Calculated properties

free pair of neutral zinc and bismuth atoms, lowest-energy state found, with respect to the isolated atoms by scalar-relativistic CCSD(T) (remark: not checked against measurements; lacks spin-orbit coupling, which matters here) => interatomic potential at 1.8 Å 6.291 eV, interatomic potential at 2 Å 2.574 eV, interatomic potential at 2.2 Å 1.048 eV, interatomic potential at 2.4 Å 0.475 eV, interatomic potential at 2.6 Å 0.104 eV, interatomic potential at 2.8 Å -0.023 eV
reaction Ti(CH3CH(CH3)O)2* → Ti(CH3CH(CH3)O)(CH3C(CH3)O)* + H* on Al-terminated γ-TiAl(110) by r2SCAN+rVV10//rev-vdW-DF2 (remark: this method puts whole depositions too far uphill; the energy of spin polarization is rev-vdW-DF2's; the slab's lower magnetic state isn't used) => ΔE of reaction with adsorbates at infinite separation 0.23 eV
Gd-substituted wurtzite GaN (8.33% cation-site substitution), (0001) film, equibiaxial strain -1%, one SQS realization, cell contents Ga₄₄Gd₄N₄₈ by r2SCAN+rVV10 => ECN of Ga 4.0, mean bond length around Ga 1.944 Å, ECN of Gd 4.0, mean bond length around Gd 2.218 Å, ECN of N 3.8, mean bond length around N 1.952 Å
Mo native oxide, modeled as a-MoO₃ with 4.1 OH/nm², reaction EtOH → OEt* + H* (by O-H scission; EtOH = ethanol), 1.46 nm² slab cell, gas phase at 10 Pa by transition-state theory on ωB97M-V//r2SCAN+rVV10 (remark: r2SCAN+rVV10 missed its lab check on sticking probabilities; a lower path may exist; one patch of a glass that a learned potential made; the product can fall back, so it assumes a further step that takes 1 s; with estimated vibrations) => base-10 logarithm of the per-site net rate in s⁻¹ at 150 °C, assuming no competing reactions -4.6, base-10 logarithm of the per-site net rate in s⁻¹ at 250 °C, assuming no competing reactions -6.3, base-10 logarithm of the per-site net rate in s⁻¹ at 350 °C, assuming no competing reactions -7.5, base-10 logarithm of the per-site net rate in s⁻¹ at 450 °C, assuming no competing reactions -8.3
(2×1) phase of Cl-covered Si(001), reaction SiH4(g) + Cl* → H* + SiH3Cl(g) (exchange with a surface group; the two bonds swap partners) at a surface Ge atom next to Ge, 2.36 nm² surface cell by HSE06-D3(BJ)//r2SCAN+rVV10 (remark: not checked against measurements) => E_ads before reaction (negative = bound) -0.18 eV
IrF₆* + Si* → IrF₅* + SiF* step on the (111) surface of Ir by r2SCAN+rVV10//rev-vdW-DF2 (remark: this method puts whole depositions too far uphill) => ΔE of reaction with adsorbates at infinite separation -2.92 eV
CaF2 (space group Fm-3m), cleavage on the (111) plane, fluorite-type structure, cut between atomic planes 1.57 Å apart, with F outermost on both sides by PBEsol on rescaled r2SCAN geometries (remark: not checked against measurements) => relaxed work of separation W_sep in the 1×1 surface cell (both surfaces combined) 0.845 J/m², rigid W_sep (both faces together, unrelaxed) 0.849 J/m², ideal cleavage strength (rigid separation, estimated at the opening where the r2SCAN stress peaks) 8.04 GPa
bare Mo(110), reaction Mo(NtBu)2(NMe2)2 → Mo(NtBu)(NMe2)2* + NtBu* (Mo(NtBu)2(NMe2)2 = bis(tert-butylimido)bis(dimethylamido)molybdenum) at a full inhibitor layer of trimethoxy(propyl)silane (bound by Si(nPr)(OMe)3 → SiC5H13O2* + CH2O* + ½ H2; 2.0 per nm²), less one molecule per cell,, 1.54 nm² cell by rev-vdW-DF2//r2SCAN+rVV10 (remark: not checked against measurements; a structure isn't fully relaxed; the inhibitors move aside, over an unknown barrier; the top may be a constrained point on the way into the layer) => apparent activation energy relative to the separated reactants 3.25 eV, shift of the transition-state energy by the inhibitor, inhibited less uninhibited surface, each at its best site 7.45 eV
Ga-site-doped GaAs (F-43m) with 6.9×10²⁰ Ge atoms per cm³ (3.12% of that sublattice), regularly spaced neutral dopants, constrained to the pristine r2SCAN cell, no SO coupling by r2SCAN (remark: not checked against measurements; the sampled k-points may miss some valleys) => height of the Fermi level above the conduction band bottom in the undoped crystal with the same free-electron density and a uniform neutralising background 0.744 eV
zinc-blende GaAs, F-for-As substitution, charge +1, spin 1/2, about Cs symmetry, nucleus: F with 2 Ga at 2.04 to 2.05 Å, part of the defect, 3.13 Å from the atom with the most spin by HSE06 (remark: this charge is never the stable one; in a test radical the isotropic part was over 25% off the all-electron value) => isotropic part of the fluorine-19 hyperfine coupling 487 MHz, ¹⁹F dipolar hyperfine coupling T (A∥ = A_iso + 2T) 25.7 MHz
glassy InGaZnO₄, O atom (bonded to 1 In, 1 Ga and 1 Zn; to 1 In and 2 Ga without the defect; 1.50 Å from the defect) at interstitial H (charge -1; as a hydroxyl; nearest metals Ga at 2.2 Å, Ga at 2.5 Å, Ga at 2.7 Å, Zn at 2.8 Å and In at 3.0 Å) by r2SCAN (remark: not checked against measurements; a learned potential made the glass; metals trap two of the electrons, and in HSE06 such forms are almost never as stable as charge +1; includes a lasting rearrangement of the glass; without the cell's charged background, about 0.2 eV higher per unit of positive charge; with the core hole its sign may differ) => initial-state oxygen 1s core-electron binding energy minus its mean value in the film without defects -0.84 eV, change in the atom's initial-state O 1s binding energy on introducing the defect -0.68 eV
gas-phase dissociation Hmmp → mmp + H, parent molecule: 1-methoxy-2-methyl-2-propanol, mmp: 1-methoxy-2-methyl-2-propoxyl radical by ωB97M-V//ωB97X-D3(BJ) (remark: not checked against measurements) => ΔE_diss(0 K) 4.49 eV
iPrOH adsorbed on bare NiAl(110), undissociated, 1.08 molecules/nm² by r2SCAN+rVV10 => Bader net charge on the adsorbed molecule or its fragments -0.11 e, Δφ upon adsorption -1.23 eV
bare Cu(111), butanoic acid adsorbed, 0.88 nm² cell by r2SCAN+rVV10 => shortest distance from the molecule's O to the surface's Cu 2.07 Å, Bader charge of the adsorbate -0.05 e
polar orthorhombic (Pca21) Hf0.5Zr0.5O2 with La on 6.25% of the cation sites and compensating vacancies on 1.56% of the O sites, (001) film at +2% biaxial strain, one quasi-random Hf15Zr15La2O63 cell, uniform polarization reversal with oxygen crossing the cation planes, through Pbcm by PBEsol (remark: the same calculation in r2SCAN+rVV10 missed its lab check; real films switch at far lower fields) => E_c (intrinsic, max. path slope, forward) 15.8 MV/cm, intrinsic coercive field from the maximum slope of the switching path, backward 15.6 MV/cm
InGaZnO4 (R3m) with Ge on 11.1% of the Zn sites (1.4×10²¹ cm⁻³), crystal with Ga and Zn in separate layers, periodic array of neutral dopants, at the undoped r2SCAN lattice, no spin-orbit coupling by TASK on r2SCAN geometries (remark: not checked against measurements) => scattering potential of the dopant for conduction electrons (product of cell volume and r.m.s. matrix element, wave vector change 0.73 Å⁻¹, 1.51 eV from the band edge) 79 eV Å³
Al(C2H5)3F adsorbed on Al-terminated Al3Ti(110) by rev-vdW-DF2 => net adsorbate charge (Bader partitioning of the electron density) -0.97 e, adsorption-induced work function shift Δφ for a surface area of 1.4 nm² per adsorbate 0.28 eV, highest-frequency harmonic mode of the adsorbate 3000 cm⁻¹
the gas-phase ion-pair formation e⁻ + B(SiH3) → B⁺ + SiH3⁻ + e⁻ by PBE0-D3(BJ)//ωB97X-D3(BJ) (remark: not checked against measurements; a structure keeps a stray imaginary mode) => E_th (thermochemical, 0 K) 9.80 eV
amorphous indium zinc oxide with an atomic In:Zn ratio of 1:3, Zn atom (neighbours O at 2.08, 2.09, 2.12, 2.12 and 2.18 Å; H at 1.89 Å; nearest metal Zn at 2.82 Å; 1.89 Å from the defect) at interstitial H (charge 0; as H on metal; nearest metals Zn at 1.9 Å, Zn at 2.2 Å, Zn at 2.7 Å, Zn at 2.7 Å and Zn at 2.9 Å) by r2SCAN (remark: a learned potential made the glass; this form is never the stable one in HSE06) => s-projected atomic spin population (PAW sphere) -0.006 electrons, atomic p spin population (PAW sphere) 0.003 electrons, d-projected spin population within the atomic PAW sphere 0.034 electrons
fluorinated m-HfO₂(1̄11) with 18.3 F/nm², ligand transfer F* + AlCl(CH3)2 → Cl* + AlF(CH3)2, which hands Cl to a top Hf atom (originally bonded to 5 F and 3 O), 1.31 nm² surface cell by RPBE//r2SCAN+rVV10 (remark: not checked against measurements; the starting site has a lower form; the surface is metastable, as it has a lower form) => E_ads before reaction (negative = bound) 0.01 eV, reaction energy to the adsorbed products, referenced to the separated reactants, excluding desorption 0.59 eV
an intermediate of the gas-phase reaction Hf(CH3O)3Cp + cyclo[OSiH2OSiH2] → Hf(OSiH2OSiH2OCH3)(CH3O)2Cp, singlet, with both the old and the new bonds; second reactant: a molecular model of a siloxane ring of two Si; surface modeled: silica by ωB97X-D3(BJ) => Si-O internuclear distance for the bond formed in going from reactants to products 1.84 Å, MBO of the Si–O bond that forms in the reaction 0.63
thermal ALD of MoSi2 on Si-terminated tetragonal MoSi2(112) from Mo(N(CH3)2)4, then Si2Cl6, then H2, doses: 10 Pa for 2 s then 100 Pa for 10 s then 100 Pa for 10 s, with 5 s purges by a mean-field microkinetic model on RPBE//rev-vdW-DF2 (worse than guessing on published processes) (remark: this model missed its lab check; growth from the precursor alone may be false; the model has no sink for the precursor's carbon, so any that stays limits growth; no growth of MoSi2; that may be false, as this functional puts deposition too far uphill) => net Mo growth per cycle at 100 °C 0.00 atoms/nm², net Si growth per cycle at 100 °C 0.00 atoms/nm², net Mo growth per cycle at 200 °C 0.00 atoms/nm², net Si growth per cycle at 200 °C 0.00 atoms/nm², net Mo growth per cycle at 300 °C 0.00 atoms/nm², net Si growth per cycle at 300 °C 0.00 atoms/nm²
aqueous cleavage of the Si-O bond of Si(SiH3)3-OH (a cluster model of silicon) by HF with H3O⁺, with 3 extra waters treated explicitly, 1 mol L⁻¹ preassembled etchant, direct pathway involving no adduct by ωB97M-V/SMD//B3LYP-D4 (remark: this method missed its lab check) => gas-phase electronic energy term in the Gibbs free energy barrier ΔG‡ at 25 °C -50.5 kJ mol⁻¹, continuum solvation contribution to the Gibbs energy of activation at 25 °C 37.6 kJ mol⁻¹, vibrational zero-point term in the activation Gibbs energy at T = 25 °C 4.7 kJ mol⁻¹, thermal enthalpy contribution to the Gibbs free energy of activation at 25 °C 1.2 kJ mol⁻¹, entropic contribution (−TΔS‡) to the Gibbs free energy of activation at 25 °C 52.5 kJ mol⁻¹
bare platinum(111), HfCl4 adsorbed on a full inhibitor layer of trimethoxy(propyl)silane (bound by Si(nPr)(OMe)3 → SiC6H15O3* + ½ H2; 1.8 per nm²), 1.67 nm² supercell by r2SCAN+rVV10 => nearest-neighbor distance from the molecule's Hf to inhibitor O 2.26 Å, Hf height of the precursor above the pristine layer's top heavy atom 0.3 Å, Bader charge of the adsorbate -0.11 e